{"compound": "a-In–Ga–Zn–O with cation ratio In:Ga:Zn = 10:1:1", "system": "In atom (bonded to 5 O; 3.81 Å from the defect) at an O vacancy holding two H (charge 0; as two H on metals; the missing O was bonded to 3 In and 1 Zn; nearest metals In at 2.1 Å, In at 2.2 Å, Zn at 2.3 Å, In at 3.1 Å and In at 3.2 Å)", "method": "HSE06 on r²SCAN geometries", "remark": "such values missed their lab check, which had only other elements; a learned potential made the glass", "¹¹⁵In quadrupolar coupling constant C_Q [MHz]": -145}
{"compound": "the reaction Mo(CH2CHCH2)Cp(CO)2* → Mo(cyclo[CCHCHCHCH])(CH2CHCH2)(CO)2* + H* on Mo(110) precovered with 11.4 H per nm²", "system": "1.75 nm² cell", "method": "optB88-vdW//rev-vdW-DF2", "remark": "the same calculation in rev-vdW-DF2 missed its lab check on clean surfaces' barriers", "ETS − E(gas-phase reactant) [eV]": -1.20, "coverage-induced shift of the transition-state energy from its clean-surface value, both relative to the gas phase [eV]": 2.60}